Simulation summary

| Compound | Space group | System | Theory | Remark | Result | measured |
|---|---|---|---|---|---|---|
| ordered MgSe$_{0.75}$S$_{0.25}$ | P$\bar{4}$3m, cubic | - | r2SCAN | - | average volume per atom 25.2 Å³ per atom | - |
| ordered Si$_{0.875}$Ge$_{0.125}$ | P$\bar{4}$3m, cubic | - | r2SCAN | - | average volume per atom 20.4 Å³ per atom | - |
| CNZr$_2$ | R$\bar{3}$m, rhombohedral | biaxial ε$_∥$ = -0.75%, (0001) plane | PBE | - | electronic DOS in a window of about ±0.2 eV centered on the Fermi energy 0.253 states/eV per atom; mean Fermi speed 8.153 10⁵ m/s | - |
| B$_6$Co$_{12}$Tb | R$\bar{3}$m, rhombohedral | - | PBE | - | average volume per atom 9.9 Å³ per atom | - |
| B$_6$Co$_{21}$Pt$_2$ | Fm$\bar{3}$m, cubic | - | PBE | - | total magnetic moment per atom 0.88 μ_B/atom | - |
| AgNO$_2$ | Imm2, orthorhombic | - | PBEsol | - | wavenumber of the lowest-lying optical phonon at the Brillouin zone centre (negative if imaginary) 48.08 cm-1 | - |
| Al$_3$P$_2$Sb | Imm2, orthorhombic | in the unit cell of Ga$_3$P$_2$Sb | PBE | - | mean nearest-neighbor separation 2.430 Å; mean bond length between the Al site and its 4 nearest neighbours 2.489 Å | - |
| CuAu-ordered GaP$_{0.5}$As$_{0.5}$ | - | uniaxial [001] strain of +0.5% | PBE | - | average volume per atom 22.6 Å³ per atom | - |
| FeTe | Fm$\bar{3}$m, cubic | - | SCAN | not the ground state | total magnetic moment per atom 1.65 μ_B/atom | - |
| LuSe | F-43m | - | PBE | doubtful: it includes the strain energy of another functional's geometry | energy difference ΔE vs. the rock salt (B1) structure 343.8 meV per atom | - |
| defect chalcopyrite CdIn$_2$Te$_4$ | - | uniaxial [001] strain of -0.8% | PBEsol | - | electron band mass 0.09 m0 | unstrained CdIn2Te4 (I-4): electron mass 0.15 m_e (approximate, thermoelectric power) |
| NbVZn$_6$ | P4/mmm, tetragonal | - | PBE | - | electronic DOS in a window of about ±0.2 eV centered on the Fermi energy 0.446 states/eV per atom | - |
| clinoenstatite (MgO$_3$Si) | P2$_1$/c, monoclinic | shear strain of +3.38% between the [010] and [001] directions | PBE | - | calculated energy band gap 4.67 eV | unstrained MgO3Si (enstatite, Pbca): band gap 8.8 eV (300 K, normal-incidence specular reflectance) |
| ordered In$_{0.5}$Ga$_{0.5}$N | Cm, monoclinic | biaxial ε$_∥$ = -2.25%, (010) plane | PBEsol | - | hole effective mass m$_h$* harmonically averaged over directions 0.214 m0; energy difference ΔE with respect to the unstrained lattice 12.63 meV per atom; average in-plane stress (tensile positive) -6.583 GPa | - |
| HfMo$_2$N$_3$ | P$\bar{6}$m2, hexagonal | biaxial ε$_∥$ = -1.5%, (10$\bar{1}$0) plane | PBE | - | lattice constant c 16.91 Å; volumetric mass density 10.87 g/cc; mean nearest-neighbor separation 2.197 Å; smallest first-neighbour distance of molybdenum 2.180 Å; maximum first-shell bond length around molybdenum 2.200 Å; (10$\bar{1}$0) out-of-plane strain 1.089 % | - |
| monoclinic AlGaO$_3$ | - | uniaxial [010] strain of -1.5% | PBE | - | electron band mass 0.31 m0 | - |
| Co$_2$Ru$_2$TaTi | Imm2, orthorhombic | - | PBEsol | - | volumetric mass density 11.28 g/cc; mean nearest-neighbor separation 2.524 Å; unit-cell parameter a 4.745 Å; b-axis length 4.954 Å; lattice constant c 6.875 Å; mean bond length between the Ti site and its 16 nearest neighbours 2.877 Å | - |
| ordered Ta$_{0.5}$Nb$_{0.5}$P | Fmm2, orthorhombic | - | PBEsol | - | formation enthalpy -1.06 eV/atom | - |
| Hf$_2$NbO$_8$Ti | P2, monoclinic | uniaxial [010] strain of +0.75% | vdW-DF-cx | - | maximum local spin moment 0.408 Bohr magnetons | - |
| Cd$_2$ClP | R$\bar{3}$m, rhombohedral | in the unit cell of Cd$_2$AsCl | PBE | - | calculated energy band gap 0.00 eV | - |
| ordered Hf$_{0.5}$Zr$_{0.5}$Si$_{0.5}$Ge$_{0.5}$Te$_4$ | - | freestanding sheet, +2% uniaxial strain along the shortest lattice vector, other dimensions fixed | PBE | - | valence band maximum below the vacuum level 4.88 eV | - |
| B$_7$CCrV | Pm, monoclinic | - | WC | - | electronic DOS in a window of about ±0.2 eV centered on the Fermi energy 0.123 states/eV per atom | - |
| HgSO4 | F-43m | - | revPBE | - | electron band mass 0.81 m0 | - |
| C$_5$PbSi$_4$ | I$\bar{4}$, tetragonal | - | PBEsol | - | electron band mass 0.34 m0 | - |
| SiO2 | Ima2 | -0.8% biaxial strain in the (001) plane | PBEsol | - | electron band mass 0.61 m0 | SiO2 (amorphous): electron mass 0.5 m_e (film, tunnelling effective mass, thermally grown thin oxide, Fowler-Nordheim tunnelling) |
| AuGaIn$_2$Sb$_4$ | R3m, rhombohedral | - | PBE | - | average volume per atom 33.1 Å³ per atom | - |
| InLiO$_2$ | R$\bar{3}$m, rhombohedral | - | MACE-MPA-0 (machine-learned potential) | - | polycrystalline shear modulus in the Voigt-Reuss-Hill approximation 42.75 GPa; Hill Young's modulus E$_H$ 111.3 GPa; highest Γ-point phonon frequency of the simulation cell 488.8 cm-1; VRH Poisson's ratio 0.302; longitudinal acoustic velocity (polycrystalline average) 5.171 km/s; polycrystalline shear wave velocity 2.752 km/s | - |
| LaRe$_3$Si$_2$ | P6/mmm, hexagonal | biaxial ε$_∥$ = +2%, (0001) plane | PBEsol | doubtful | energy difference ΔE with respect to the unstrained lattice 13.64 meV per atom | - |
| Li$_8$O$_6$Pb | R$\bar{3}$, rhombohedral | uniaxial [0001] strain of +1.6% | WC | - | energy difference ΔE with respect to the unstrained lattice 0.947 meV per atom; σ (uniaxial, tension positive) 2.057 GPa | - |
| ordered In$_{0.8}$Al$_{0.2}$N | R$\bar{3}$m, rhombohedral | - | optB88-vdW | doubtful | hole effective mass m$_h$* harmonically averaged over directions 0.661 m0 | - |
| CHf$_2$N | R$\bar{3}$m, rhombohedral | uniaxial [100] strain of -0.5% | PBE | - | unit-cell parameter a 3.237 Å; lattice constant c 15.94 Å; volumetric mass density 13.15 g/cc; mean nearest-neighbor separation 2.285 Å; smallest first-neighbour distance of hafnium 2.279 Å; maximum first-shell bond length around hafnium 2.310 Å | - |
| CaCrO$_6$Y$_2$ | R$\bar{3}$, rhombohedral | - | LDA | - | total magnetic moment per atom 0.20 μ_B/atom | - |